DFT results

Calculations on Pt₂La₆Se₃S (C2/m, no. 12) with r2SCAN+rVV10 yield an interband ε2 (3 eV) of 3.6 and an interband ε2 (5 eV) of 7.7.

With r2SCAN+rVV10, we obtain for Ag₂RbAsS₄ (I222, no. 23) a mean Bader charge (Rb) of 0.81 e, a mean Bader charge (Ag) of 0.42 e, a mean Bader charge (As) of 1.19 e and a mean Bader charge (S) of -0.71 e.